Computed values

Calculations on Al5Ti4 (I4/mmm) with r²SCAN yield a volume of 16.0 Å³/atom.

Calculations on CuGa2PtTi2 (P-6m2) with r²SCAN yield a volume of 15.0 Å³/atom.